PBEsol gives substitutional carbon on the nitrogen site in BaCo₂N₂ (I4/mcm) (1 out of 12) a substitution energy of 1.39 eV.